Simulation summary

cristobalite-type boron orthophosphate, Hg_B center, 1 in 8
functional: TPSS
net spin moment of the cell: 1 μB
largest spin moment on one atom: 0.188 μB

ordered CdS0.5Se0.5 [P-4m2, tetragonal], neutral Se_S center, under +1.5% of biaxial strain in the (001) plane, 32-atom cell, from the pure elements
functional: PET-OMat-S (machine-learned potential)
formation energy: 0.05 eV

LaBiAl2O6 [R3, rhombohedral]
functional: PBEsol
hole mass (harmonic mean over directions): 2.078 m_e
energy of mixing from BiAlO3 and LaAlO3 in the R3c structure: 3.990 meV/atom

BiSbTe3 [R3m, rhombohedral]
functional: HSE06
computed smallest direct gap: 0.315 eV

HfSnSe4 [P-3m1, trigonal], Te_Se center (next to 3 Hf), 1 in 16
functional: r2SCAN+D3(BJ)
substitution energy: 0.91 eV

rhombohedral lanthanum orthoferrite
functional: PBEsol
density of states within about 0.4 eV of the Fermi level: 0.511 states/eV per atom
spin polarisation near the Fermi level: -53.13 %
largest spin moment on one atom: 2.967 μB
measured: LaFeO3 (Pnma): ordered moment 4.6 μB (for Fe)

CoFe(010) surface [P21/m, monoclinic], 8.0 Å film
functional: PBE
surface energy: 2.31 J/m2

SiSeS [I212121, orthorhombic]
functional: PBE
formation energy: -0.52 eV/atom

cubic titanium monocarbide(110) surface, 7.6 Å film
functional: PBE
remark: doubtful: it includes the strain energy of another functional's geometry
surface energy: 3.61 J/m2
measured: TiC (Fm-3m): mean surface energy 1.19 J/m² (face)

wurtzite aluminium phosphide(10-10) surface, 13.5 Å film
functional: MS2
electron affinity: 3.82 eV

AlInN2 [R-3m], (11-20) surface, 7.6 Å film
functional: LDA
mean distance to the nearest neighbour: 2.034 Å
distance between the film's outermost nuclei: 6.415 Å
shortest distance between two atoms: 1.910 Å

actinium dihydride (AcH2) [Fm-3m, cubic], (111) surface plane, 16.9 Å film
functional: r2SCAN
surface energy: 0.63 J/m2